Simulation summary

formula & space group & system & method & result \\
\hline
lithium aluminum hexafluoride & Fm-3m, #225 & - & hybrid DFT (HSE06) & calculated lowest direct bandgap 8.99 eV \\
D023 Cu$_{3}$Zn & - & - & DFT (r2SCAN) & net magnetization 0.00 μ_B/atom \\
TlInI2 & Fm-3m & carriers: electrons & HSE06 with spin-orbit coupling where it matters & average electron effective mass 0.27 m0 \\
Rb$_{4}$HgAs$_{2}$ & R-3m, #166 & - & an independent-particle absorption spectrum (r2SCAN, shifted to HSE06's gap) & independent-particle electronic dielectric constant 5.42; difference in optical absorption threshold between polarizations 0.20 eV; calculated absorption onset offset E$_{onset}$ − E$_{g}$ 0.80 eV \\